## tetragonal Ti2IrGe2 (P4/mnc, #128), (101) surface plane, 9.6 Å thin film
HSE06 hybrid DFT results
work function: 4.57 eV

## MgZr4Rh5 (P4/mmm)
SevenNet-0 (machine-learned potential) results
remark: doubtful: it relaxed to a cell whose proportions differ from the given one's by over 8%
volume: 17.9 Å³/atom

## hexagonal HfCu2Al (P63/mmc, #194), (10-10) surface plane, 3.6 Å thin film
DFT (PBEsol) results
surface energy: 2.44 J/m2

## cubic ZrRhAs (F-43m, #216), (110) surface plane, 6.4 Å thin film
r²SCAN+rVV10 results
remark: doubtful: it includes the strain energy of another functional's geometry
surface energy: 2.03 J/m2

## monoclinic Ta2NbW3 (C2/m, #12), Mo-on-Ta substitution (Mo_{Ta}) (site 2 of 3), 1 out of 12
HSE06 hybrid DFT results
density of states within about 0.4 eV of the Fermi level: 0.581 states/eV per atom

## Hf2VC3 (I4/mmm)
optB88-vdW results
density of states within about 0.2 eV of the Fermi level: 0.388 states/eV per atom

## monoclinic Ag4Cu (C2/c, #15), (110) surface plane, 8.7 Å thin film
HSE06 hybrid DFT results
remark: doubtful
density of states within about 0.2 eV of the Fermi level: 0.277 states/eV per atom

## tetragonal NbCrNi14 (P4/mmm, #123), neutral antisite Nb on the Ni sublattice (Nb_{Ni}) (site 5 of 5), calculated in a cell of 32 atoms
BEEF-vdW results
remark: doubtful
net spin moment of the cell: 4.683 μB

## hexagonal Mg2RuGa (P63/mmc, #194), (10-10) surface plane, 11.2 Å thin film
HSE06 hybrid DFT results
work function: 3.62 eV

## rhombohedral Y3ScO6 (R-3, #148)
AM05 results
remark: doubtful: it includes the strain energy of another functional's geometry
energy of formation: -3.56 eV/atom

## WCo4Al (P-3m1), (10-10) surface, 4.0 Å film
HISS results
remark: doubtful: it includes the strain energy of another functional's geometry
surface energy: 1.86 J/m2

## tetragonal Ag2CuTaTe4 (P-42m, #111)
DFT (PBEsol) results
elastic constant C33: 52.02 GPa
elastic constant C44: 13.59 GPa
Poisson's ratio (Hill average): 0.269
longitudinal speed of sound in a polycrystal: 2.544 km/s
transverse speed of sound in a polycrystal: 1.431 km/s
elastic Debye temperature: 154.2 K

## monoclinic Sb2SSeTe (C2/m, #12), sheet, 2-layer stack
rVV10 results
remark: doubtful: the gap is so narrow that the bands may be inverted
hole mass (harmonic mean over directions): 0.258 m_e

## monoclinic BaCuNiF6 (C2, #5)
r2SCAN meta-GGA results
onset of strong absorption (10 per μm): 5.851 eV
reflectance at 589 nm: 4.380 %
refractive index at 589 nm: 1.529
extinction coefficient at 589 nm: 0.000
refractive index at 193 nm: 1.581
extinction coefficient at 193 nm: 0.225

## wurtzite magnesium telluride, Co-on-Mg substitution (Co_{Mg}), 1 out of 24
HSE06 hybrid DFT results
computed widest gap near the Fermi level: 2.878 eV
computed gap between filled and empty levels: 2.878 eV
net spin moment of the cell: 3 μB
largest spin moment on one atom: 2.638 μB
measured: undoped MgTe (β, wurtzite, P63mc): band gap = 3.49 eV (direct)

## BaAu4As2 (C2/m), (010) surface, 13.2 Å film
DFT (PBEsol) results
remark: doubtful: this method may have relaxed the cell to another structure than the given one
work function: 4.34 eV